Calculated properties

a-InGaZnO (In:Ga:Zn = 1:3:2), O atom (bonded to 1 Ga and 3 Zn at 1.89 to 2.00 Å), quenched structure 8, no defects / r2SCAN (remark: such values missed their lab check; a learned potential made the glass) / ¹⁷O C_Q: 1.61 MHz / asymmetry parameter η of the electric field gradient tensor: 0.85
clean In0.5Ga0.5As(110), etch step COF2(g) → COF (on 1 As) + F (on 1 In) (COF2 breaking its C-F bond), lateral cell size: 1.46 nm² / r2SCAN+rVV10 (remark: not checked against measurements; the alloy is an ordered stand-in) / ΔE (separated reactants → product): -0.85 eV
zinc-blende InP (F-43m), Pt on In's site, net spin 3 μB at charge 0 and 2 μB at charge -1 / r2SCAN (remark: the spin is unsure; such barriers missed their lab check, and real ones can be far lower) / Marcus barrier for electron capture in charge state 0: 0.08 eV / nonradiative hole capture barrier in the Marcus approximation, charge state -1 before capture: 0.36 eV
gas-phase dissociative electron attachment e⁻ + ScPhCl2 → ScCl2 + Ph⁻ / ωB97M-V//ωB97X-D3(BJ) (remark: not checked against measurements; unsure, as CCSD(T) disagrees) / thermochemical threshold at 0 K: 2.30 eV
gaseous Cr(CO)5(OH2), name: aquapentacarbonylchromium / binary-encounter-Bethe (BEB) theory on G0W0 levels//ωB97X-D3(BJ) (remark: not checked against measurements) / total ionization cross section at an incident electron energy of 50 eV: 19.7 Å² / total ionization cross section at an incident electron energy of 70 eV: 21.9 Å² / total ionization cross section at an incident electron energy of 100 eV: 22.4 Å² / total ionization cross section at an incident electron energy of 200 eV: 19.3 Å² / total ionization cross section at an incident electron energy of 500 eV: 12.1 Å² / total ionization cross section at an incident electron energy of 1000 eV: 7.56 Å²
HfZrO4 (Pc), La on Hf's site next to Ta on Hf's site, polar orthorhombic phase, Hf and Zr in alternate (001) planes, charge -1, spin 1/2, about C1 symmetry, nucleus: Zr with 7 O at 2.04 to 2.26 Å, 3.45 Å from the atom with the most spin / DD-PBE0 on HSE06 geometries (remark: not checked against measurements; the sign means little, as η is near 1) / ⁹¹Zr quadrupole coupling constant CQ: 18.8 MHz
gas-phase silylation WH2Cp2 + SiHCl3 → WH(SiCl3)Cp2 + H2 / transition-state theory with Eckart tunneling on PBE0-D3(BJ)//ωB97X-D3(BJ) (remark: not checked against measurements) / log10 rate constant (cm3 molecule-1 s-1, 100 °C, high-P limit): -35.2 / log10 rate constant (cm3 molecule-1 s-1, 200 °C, high-P limit): -30.8 / log10 rate constant (cm3 molecule-1 s-1, 300 °C, high-P limit): -27.8 / log10 rate constant (cm3 molecule-1 s-1, 400 °C, high-P limit): -25.7
polar o-phase (Pca21) ZrO2(001) with RuAl(110) top and bottom contacts shorted together, 8 cation planes thick, CsCl-type RuAl strained to fit the film, abrupt single-domain model, polarization counted from cubic fluorite, polarized from bottom to top, with one O moved from the film's outermost layer into the electrode at the bottom interface, one per 80 Å², neutral cell / PBEsol with a finer k-mesh on r2SCAN+rVV10 geometries (remark: the same calculation in r2SCAN+rVV10 missed its lab check) / energy cost of moving the O atom from the film into the electrode: 2.29 eV
amorphous Ga-Zn oxide (Ga:Zn = 2:1), O atom (bonded to 2 Ga and 1 Zn; 2.20 Å from the defect) at an O vacancy (charge +2; the missing O was bonded to 2 Ga and 1 Zn; nearest metals Ga at 1.9 Å, Ga at 2.1 Å, Zn at 2.5 Å, Ga at 3.4 Å and Ga at 3.5 Å) / LAK on r2SCAN geometries (remark: such values missed their lab check; a learned potential made the glass) / ¹⁷O C_Q: 5.26 MHz
Ir(Me-amd)(CO)2 adsorbed on Ir(111) precovered with 7.4 Si per nm², 1.61 nm² cell, Me-amd: N,N'-dimethylacetamidinate / optB88-vdW//rev-vdW-DF2 (remark: the same calculation in rev-vdW-DF2 missed its lab check on clean surfaces; the surface itself rearranges) / Ead (negative = bound): -3.10 eV
reaction Ru(PhEt)(chd)* → Ru(cyclo[C(CH2CH2)CHCHCHCHCH])(chd)* + H* on Ru(10-15) precovered with 1.2 PhEt per nm², 1.69 nm² cell, PhEt: ethylbenzene, chd: 1,3-cyclohexadiene / harmonic transition-state theory on rev-vdW-DF2 (remark: this method missed its lab check on clean surfaces' barriers; an adsorbate's ring lies on the surface, and has nearly left its metal; may be too fast, as any rise to the separated fragments isn't counted) / log10 k_fwd (s⁻¹) at 200 °C: 3.3 / log10 k_fwd (s⁻¹) at 300 °C: 4.8 / log10 k_fwd (s⁻¹) at 400 °C: 6.0
Zr (P63/mmc, no. 194), C interstitial migration / PBEsol on rescaled r2SCAN geometries (remark: the same calculation in r2SCAN missed its lab check on diffusivities) / classical (001) in-plane migration barrier (no ZPE): 1.99 eV / diffusion barrier in the (001) plane with r2SCAN zero-point correction: 1.95 eV
alpha-cristobalite SiO2 (101) surface carrying 4.9 × 10¹⁴ single silanols/cm², band of the O-H stretch of weakly hydrogen-bonded OH bonded to Si (the lower in wavenumber of 2 such; one mode per cell) at the reacting site before the step Sn-O-H* + HfCl4 → Sn-O-HfCl3* + HCl (earlier: SnCl4 binds at O-H and loses Cl as HCl, then H2O replaces the grafted group's Cl with OH, releasing HCl (three times)), slab model with a cell area of 1.6 nm² / PBEsol / average length of the bonds undergoing the stretching vibration: 0.986 angstrom
the transition state of the gas-phase protolysis SiBr4 + HN(CH3)2 → SiBr3N(CH3)2 + HBr, singlet path / ωB97X-D3(BJ) / length of the Si-Br bond being cleaved: 3.12 angstrom / MBO(Si–Br) for the breaking bond: 0.29 / length of the H-N bond being cleaved: 1.08 angstrom / MBO(H–N) for the breaking bond: 0.73 / length of the forming Si–N bond: 1.84 angstrom / BO_Mayer(Si–N) of the forming bond: 0.91
Si(111), with one CH3 on each top Si atom, F atom (bonded to Si of the surface) of reacted F2 (split into CH3F (with CH3 from the slab, with no bond to the surface) and F (on Si)), coverage 0.87 per nm² / r2SCAN ΔSCF on r2SCAN+rVV10 geometries (remark: not checked against measurements; other products may be lower) / BE(F 1s) − BE(F 1s, F bonded to F in F2 gas): -7.27 eV / F 1s initial-state shift vs F bound to F in gaseous F2: -3.87 eV / final-state relaxation contribution to the F 1s chemical shift referenced to F bonded to F in the free F2 molecule: -3.40 eV
bixbyite In2O3 (Ia-3, no. 206), Zn_In-Ge_In complex, charge 0, on the In site with 6 O at 2.18 Å and the In site with 6 O at 2.13 to 2.23 Å, atom: Zn with 6 O at 2.03 to 2.55 Å, part of the defect / r2SCAN / ground-state Bader charge of Zn: 1.35 e